Calculated properties

Cs3LaI6 in P42/m, Br substituting for I (5-fold site), 1 in 24 / HSE06 / substitutional energy: -0.51 eV
Ga6P5As in P31m, C substituting for P (site 1 of 2), 1 in 15 / PET-MAD-S 1.6 (machine-learned potential) / substitutional energy: 2.51 eV
NaBaTa2O6 in C2/m, S substituting for O (site 2 of 2), 1 in 18 / HSE06 / substitutional energy: 3.83 eV
orthorhombic Ga3NiPt4Y2 in C222, point defect Si_Ga (8-fold site), 1 in 9 / HSE06 (remark: doubtful: it includes the strain energy of another functional's geometry) / substitutional energy: -0.06 eV
triclinic GaIn3P2Sb2 in P1, point defect Sn_Sb (site 2 of 2), 1 in 8 / WC (remark: doubtful: it includes the strain energy of another functional's geometry) / substitutional energy: 0.60 eV
trigonal PtZr2S6 in P-3m1, point defect Bi_Pt, 1 in 4 / rVV10 / substitutional energy: 1.15 eV
tetragonal germanium dioxide in I-4, point defect N_O (site 2 of 2), 1 in 24 / r²SCAN / substitutional energy: 4.64 eV
tetragonal SnGa2MgN4 in I-42m, point defect Nb_Sn, 1 in 4 / PBEsol / substitutional energy: -1.36 eV
cubic Al2CuRu in Fm-3m, point defect Cd_Al, 1 in 16 / r²SCAN / substitutional energy: 1.75 eV
tetragonal Cu4Ni2Ca in I4/mmm, point defect Al_Ni, 1 in 8 / PBEsol / substitutional energy: -1.15 eV
Cu3AsTe4 in Pmn21, Sb substituting for As, 1 in 4 / r²SCAN / substitutional energy: -0.16 eV
monoclinic Ti3Sr2O8 in C2/m, point defect Sc_Ti (site 2 of 2), 1 in 6 / r²SCAN / substitutional energy: 1.85 eV
rhombohedral Cu3Na2KP2 in R-3m, point defect Sr_Na, 1 in 8 / optB88-vdW (remark: doubtful: it includes the strain energy of another functional's geometry) / substitutional energy: -0.47 eV
rhombohedral Zn2SbNi3O8 in R-3m, point defect Au_Zn, 1 in 4 / r²SCAN (remark: not the ground state) / substitutional energy: 4.84 eV
Rh2O3(II)-type Fe2O3 in Pbcn, Mn substituting for Fe, 1 in 16 / PBEsol (remark: doubtful: the cell isn't fully relaxed) / substitutional energy: -0.89 eV
cubic AlTi3C in Pm-3m, point defect Ga_Al, 1 in 8 / LDA (remark: doubtful: it includes the strain energy of another functional's geometry) / substitutional energy: -0.25 eV
orthorhombic PdMg2Sr in Cmcm, point defect Ba_Sr, 1 in 8 / rev-vdW-DF2 (remark: doubtful: it includes the strain energy of another functional's geometry) / substitutional energy: 0.16 eV
ScCuSe2 in P2/m, Sb substituting for Se (next to 2 Cu and 3 Sc), 1 in 16 / PBEsol / substitutional energy: 2.33 eV
tetragonal TlNa2PO4 in I-42m, point defect N_O, 1 in 16 / PBEsol / substitutional energy: 4.91 eV
trigonal Pd2Ge in P31m, point defect Sb_Pd (11-fold site), 1 in 18 / PBEsol / substitutional energy: 1.78 eV
ZrTa2AlC2 in P63/mmc, Hf substituting for Zr, 1 in 8 / r²SCAN / substitutional energy: -0.10 eV
In3GaPAs3 in P3m1, Si substituting for As (next to 3 Ga and 1 In), 1 in 12 / MS0 (remark: doubtful: it includes the strain energy of another functional's geometry) / substitutional energy: 1.54 eV
rhombohedral SnSb2Te4 in R-3m, point defect Pd_Sb, 1 in 8 / rVV10 / substitutional energy: 0.45 eV
monoclinic Rh3La in C2/m, point defect Pt_Rh (site 3 of 3), 1 in 27 / r2SCAN+D3(BJ)-ATM / substitutional energy: -0.83 eV
monoclinic Hf2S2SeTe in Pm, point defect Y_Hf (next to 2 S, 2 Se and 2 Te), 1 in 8 / SevenNet-l3i5+D3(BJ) (machine-learned potential) / substitutional energy: -0.43 eV
Ti2WNi in Fm-3m, Zr substituting for Ti, 1 in 16 / r2SCAN+SOC (remark: doubtful: it includes the strain energy of another functional's geometry) / substitutional energy: 0.59 eV
trigonal AlInSrGe2 in P3m1, point defect Tl_Al, 1 in 9 / MACE-MPA-0 (machine-learned potential) / substitutional energy: 0.48 eV
Sn2Si3 in Cm, Sb substituting for Sn (site 1 of 4), 1 in 12 / PBEsol / substitutional energy: 0.60 eV
CsCaP in P4/nmm, K substituting for Ca, 1 in 8 / MACE-MPA-0 (machine-learned potential) / substitutional energy: 1.71 eV
rhombohedral Y8CN3 in R-3m, point defect La_Y (next to 3 N), 1 in 32 / HSE06 (remark: doubtful: it includes the strain energy of another functional's geometry) / substitutional energy: 0.52 eV
Pb7S2Te5 in P-1, In substituting for Pb (next to 3 S and 3 Te), 1 in 14 / r²SCAN / substitutional energy: 0.63 eV
tetragonal CuPN2 in I-42d, substitutional vanadium on the P site, 1 in 10 / HSE06 / substitutional energy: -0.71 eV